Ru (P6_3/mmc), Co on Ru's site at the top of the slip by 1/3[-12-10] on (10-10) by r²SCAN → magnetic moment of the cobalt atom on the lattice site closest to the fault 1.87 μ_B, magnetic moment of the cobalt atom at a site remote from the fault plane 1.54 μ_B